Simulation summary

Hf2 S2 Se5 Sn2 Te1 (space group P3m1, No. 156), (2,2) superlattice by GGA-PBEsol (remark: doubtful: it includes the strain energy of another functional's geometry) → formation energy -0.81 eV/atom
Co1 Ir2 Si2 (space group P-3m1, No. 164) by GGA-PBEsol → bulk modulus 247 GPa
2H-indium arsenide by MACE-MPA-0+D3(BJ) (machine-learned potential) → elastic constant C44 19.37 GPa, Poisson's ratio (Hill average) 0.331, Vickers hardness (empirical estimate) 3.326 GPa, longitudinal speed of sound in a polycrystal 3.986 km/s, transverse speed of sound in a polycrystal 2.005 km/s, elastic Debye temperature 218.5 K [measured: InAs (F-43m): Poisson's ratio 0.3, Knoop hardness 330 kgf/mm² (298 K), longitudinal speed of sound 4.35 km/s, transverse speed of sound 2.35 km/s, Debye temperature 250 K]
indium monoselenide (InSe) (space group Pnnm, No. 58) by HSE → hole mass (harmonic mean over directions) 0.457 m_e, median energy of the optical transitions 4.247 eV [measured: InSe (hexagonal): hole mass 0.5 m_e (in the basal plane)]